Computed values

Calculations on the reaction O-[C4H12NSi]* + CoCp2 → O-Co(C5H5)* + [C4H12NSi]C5H5 (CoCp2 = bis(cyclopentadienyl)cobalt) at a full inhibitor layer of bis(dimethylamino)dimethylsilane (bound by SiMe2(NMe2)2 + H* → SiC4H12N* + C2H7N; 2.1 per nm²), less one molecule per cell, on amorphous SiO2 with 4.1×10¹⁴ OH/cm² (1.45 nm² periodic slab, gas held at 10 Pa) with transition-state theory on HSE06-D3(BJ)//r2SCAN+rVV10 (remark: not checked against measurements; from a constrained structure, not a true saddle; one patch of a glass that a learned potential made; the final products' energy is unknown; the reference layer relaxed to a lower form; the slab has a lower form; with estimated vibrations) yield a log10 of the net rate per site in s⁻¹, ignoring competing reactions (150 °C) of -35.1, a log10 of the net rate per site in s⁻¹, ignoring competing reactions (250 °C) of -28.6 and a log10 of the net rate per site in s⁻¹, ignoring competing reactions (350 °C) of -24.1.

With transition-state theory on optB88-vdW//r2SCAN+rVV10, we obtain for the reaction O-H* + Mo(MeCp)(CO)2(NO) → O-Mo(CO)2(NO)* + MeCpH (Mo(MeCp)(CO)2(NO) = dicarbonyl(methylcyclopentadienyl)(nitrosyl)molybdenum) on β-Si3N4(0001) surface with OH and NH densities of 6.0 and 6.0 nm⁻², respectively (1.50 nm² periodic slab, gas held at 10 Pa) (remark: r2SCAN+rVV10 missed its lab check on sticking probabilities; a higher saddle may lie on the way; an unconfirmed saddle; the slab has a lower form) a log10 of the net rate per site in s⁻¹, ignoring competing reactions (150 °C) of -8.7, a log10 of the net rate per site in s⁻¹, ignoring competing reactions (250 °C) of -7.4, a log10 of the net rate per site in s⁻¹, ignoring competing reactions (350 °C) of -6.5 and a log10 of the net rate per site in s⁻¹, ignoring competing reactions (450 °C) of -5.8.